First-principles data

When InGaSe2Te (P3m1) is calculated with r2SCAN+D3(BJ), the formation energy from the elements is -0.5 eV per atom.
When Mg6S3Te2Se (P31m) is calculated with PET-OMAD-S (machine-learned potential), the formation energy from the elements is -1.2 eV per atom.
We ran PBE on RhCo3 (R-3m) and found that its formation energy from the elements is 0.1 eV per atom.
When HfPtS2Se2 (P-3m1) is calculated with rev-vdW-DF2, the formation energy from the elements is -1.0 eV per atom.